Simulation summary

compound & case & theory & remark & log₁₀ of the forward reaction rate (s⁻¹) including zero-point energy at 125 °C & log₁₀ of the forward reaction rate (s⁻¹) including zero-point energy at 400 °C \\
\hline
near-interface oxygen vacancy in a-Al₂O₃/a-In₃GaZn₂O₈ & 6.7 Å into the amorphous In3GaZn2O8 from interface 2, total charge +1, reaction: H in the O vacancy → the vacancy + H on a nearby anion & r²SCAN + transition-state theory with a kT/h prefactor & one path at one site in one model; not checked against measurements & 6.3 & 9.3 \\